First-principles data

[r²SCAN] Sr3Ru2O7 (SRO327) [I4/mmm]: reflectance contrast between polarisations at 633 nm = 0 points, average interband ε2 from 800 to 2500 nm = 5.8, volume-normalized absorption cross-section of a small spherical particle in water, averaged over λ = 700–1350 nm = 24.7 μm² per μm³, volume-normalized absorption cross-section of a small spherical particle in water, averaged over λ = 400–700 nm = 3.6 μm² per μm³
[r2SCAN+rVV10] SnLa2O2 [I4/mmm]: reflectance contrast between polarisations at 633 nm = 22 points
[r²SCAN] perovskite MoNaO3: reflectance contrast between polarisations at 633 nm = 0 points, average interband ε2 from 800 to 2500 nm = 0.7, volume-normalized absorption cross-section of a small spherical particle in water, averaged over λ = 700–1350 nm = 18.1 μm² per μm³, volume-normalized absorption cross-section of a small spherical particle in water, averaged over λ = 400–700 nm = 32.2 μm² per μm³
[r²SCAN] Ba3O [P63/mcm]: reflectance contrast between polarisations at 633 nm = 6 points, average interband ε2 from 800 to 2500 nm = 10.3, volume-normalized absorption cross-section of a small spherical particle in water, averaged over λ = 700–1350 nm = 15.3 μm² per μm³, volume-normalized absorption cross-section of a small spherical particle in water, averaged over λ = 400–700 nm = 35.3 μm² per μm³
[r²SCAN] Ba6Sb3O2 [I4/mmm]: reflectance contrast between polarisations at 633 nm = 1 points
[r²SCAN] PrThPd6 [Fm-3m]: reflectance contrast between polarisations at 633 nm = 0 points, average interband ε2 from 800 to 2500 nm = 0.499, volume-normalized absorption cross-section of a small spherical particle in water, averaged over λ = 700–1350 nm = 2.2 μm² per μm³, volume-normalized absorption cross-section of a small spherical particle in water, averaged over λ = 400–700 nm = 7.6 μm² per μm³
[r²SCAN] Zr2YN3 [I4/mmm]: reflectance contrast between polarisations at 633 nm = 10 points, average interband ε2 from 800 to 2500 nm = 11.9, volume-normalized absorption cross-section of a small spherical particle in water, averaged over λ = 700–1350 nm = 2.6 μm² per μm³, volume-normalized absorption cross-section of a small spherical particle in water, averaged over λ = 400–700 nm = 48.9 μm² per μm³
[r²SCAN] YB2C2 [P4/mbm]: reflectance contrast between polarisations at 633 nm = 27 points
[r²SCAN] Y3Se2S [Immm]: reflectance contrast between polarisations at 633 nm = 13 points
[r²SCAN] Sc2BiO2 [I4/mmm]: reflectance contrast between polarisations at 633 nm = 11 points, average interband ε2 from 800 to 2500 nm = 2.3, volume-normalized absorption cross-section of a small spherical particle in water, averaged over λ = 700–1350 nm = 11.4 μm² per μm³, volume-normalized absorption cross-section of a small spherical particle in water, averaged over λ = 400–700 nm = 18.7 μm² per μm³
[GGA-PBEsol] TaCaN2 [R-3m], wavelength: 633, thickness: 10: reflectance contrast between polarisations at 633 nm = 24 points, volume-normalized absorption cross-section of a small spherical particle in water, averaged over λ = 400–700 nm = 17.2 μm² per μm³, volume-normalized absorption cross-section of a small spherical particle in water, averaged over λ = 700–1350 nm = 18.3 μm² per μm³, average interband ε2 from 800 to 2500 nm = 1.6
[r²SCAN] Fe4AlSi3 [P4/mmm]: reflectance contrast between polarisations at 633 nm = 0 points
[r²SCAN] Y2ZrN3 [C2/m]: reflectance contrast between polarisations at 633 nm = 9 points, average interband ε2 from 800 to 2500 nm = 1.45, volume-normalized absorption cross-section of a small spherical particle in water, averaged over λ = 700–1350 nm = 35.9 μm² per μm³, volume-normalized absorption cross-section of a small spherical particle in water, averaged over λ = 400–700 nm = 9.4 μm² per μm³
[r²SCAN] Ti4MgN5 [I4/m], wavelength: 633, thickness: 10: reflectance contrast between polarisations at 633 nm = 16 points
[r²SCAN] SnHo3N [Pm-3m]: reflectance contrast between polarisations at 633 nm = 0 points, a* minus b* in the CIE L*a*b* colour space = 19.8
[r²SCAN] Bi3Sr5O12 [P-1]: reflectance contrast between polarisations at 633 nm = 7 points, average interband ε2 from 800 to 2500 nm = 0.6, volume-normalized absorption cross-section of a small spherical particle in water, averaged over λ = 700–1350 nm = 2.34 μm² per μm³, volume-normalized absorption cross-section of a small spherical particle in water, averaged over λ = 400–700 nm = 7.2 μm² per μm³
[r²SCAN] cubic FeBaO3: reflectance contrast between polarisations at 633 nm = 0 points, average interband ε2 from 800 to 2500 nm = 6.7, volume-normalized absorption cross-section of a small spherical particle in water, averaged over λ = 700–1350 nm = 9.9 μm² per μm³, volume-normalized absorption cross-section of a small spherical particle in water, averaged over λ = 400–700 nm = 30.6 μm² per μm³
[GGA-PBEsol] Ta4Ba3O12 [Im-3m], wavelength: 633, thickness: 10: reflectance contrast between polarisations at 633 nm = 0 points, a* minus b* in the CIE L*a*b* colour space = 17.5
[r²SCAN] Ti3MgLa4O12 [P-1]: reflectance contrast between polarisations at 633 nm = 2 points, average interband ε2 from 800 to 2500 nm = 3.5, volume-normalized absorption cross-section of a small spherical particle in water, averaged over λ = 700–1350 nm = 4.2 μm² per μm³, volume-normalized absorption cross-section of a small spherical particle in water, averaged over λ = 400–700 nm = 2.3 μm² per μm³
[r²SCAN] Bi12ScO20 [I23]: reflectance contrast between polarisations at 633 nm = 0 points, average interband ε2 from 800 to 2500 nm = 0.8, volume-normalized absorption cross-section of a small spherical particle in water, averaged over λ = 700–1350 nm = 1.36 μm² per μm³, volume-normalized absorption cross-section of a small spherical particle in water, averaged over λ = 400–700 nm = 0.7 μm² per μm³